Computed values

With LDA, we obtain for a neutral Sn monovacancy (VSn) in IrPdSnZn (I-4m2) (32-atom supercell, referenced to the pure elements) (remark: doubtful: it includes the strain energy of another functional's geometry) a formation energy of 2.30 eV.

With r2SCAN+SOC, we obtain for a neutral Ti monovacancy (VTi) in CoGe2Ti (P4/nmm) (32-atom supercell, referenced to the pure elements) (remark: doubtful: it includes the strain energy of another functional's geometry) a formation energy of 2.89 eV.

Calculations on Hg at the Cu position (HgCu) in CuS3SnY (Ama2) (1-in-6 replacement) with GAM yield a calculated widest gap near the Fermi level of 0.322 eV and a calculated gap between filled and empty levels of 0.000 eV.

With r2SCAN, we obtain for Te at the Sb position (TeSb) (site 2 of 4) in As3In8PSb4 (Cm) (1-in-12 replacement) a lattice constant a of 7.757 Å, a lattice constant b of 4.476 Å, a lattice constant c of 29.23 Å, a mean distance from the doped site to its 4 nearest neighbours of 2.921 Å and a change in volume per atom of 0.518 %.

Calculations on the (11-20) surface of Cs2NaFeH6 (P-3m1) (9.2 Å film) with HSE06 yield a largest spin moment on one atom of 0.971 μB.

With PET-OMAD-S (machine-learned potential), we obtain for In3LaY2Ga3 (Amm2) a transverse speed of sound in a polycrystal of 2.159 km/s and an elastic Debye temperature of 251.9 K.

Calculations on the (100) surface of CdSn4Te5 (I4) (9.8 Å film) with HSE06 yield an electron affinity of 3.86 eV.

Calculations on GaO4V (001) (C2/m) (18.6-Å-thick slab) with PBEsol yield a surface energy of 0.38 J/m².

Calculations on a neutral O interstitial (O_i) in F6GaIn (P-31c) (48-atom supercell, referenced to the pure elements) with BEEF-vdW (remark: doubtful: it includes the strain energy of another functional's geometry) yield a formation energy of 3.09 eV.

Calculations on BCoLaN (P4/nmm) with r2SCAN+SOC yield a density of states within about 0.4 eV of the Fermi level of 0.297 states/eV per atom.

Calculations on Sc at the Nb position (ScNb) in 2H-NbS2 (P6_3/mmc) (Sc doping level: 25%) with r2SCAN yield a density of states within about 0.4 eV of the Fermi level of 0.671 states/eV per atom.

Calculations on Ag substituting for Al in wurtzite AlN (P63mc) (1 in 36) with r2SCAN yield a substitution energy of 8.29 eV.

With HISS, we obtain for CoMoP (100) (Pnma) (5.7-Å-thick slab) a work function of 5.07 eV.

With r2SCAN, we obtain for Al7Ca3Cu2 (100) (C2/m) (9.0-Å-thick slab) a mean distance to the nearest neighbour of 2.668 Å, a distance between the film's outermost nuclei of 7.541 Å and a shortest distance between two atoms of 2.393 Å.

Calculations on AsSc3Te3 (010) (P2_1/m) (9.9-Å-thick slab) with PBEsol (remark: doubtful: the gap is so narrow that the bands may be crossed or inverted) yield a calculated band gap of 0.12 eV.

Calculations on Cd6Mg4S3SeTe6 (C2) with PBEsol yield an electron effective mass of 0.13 electron masses.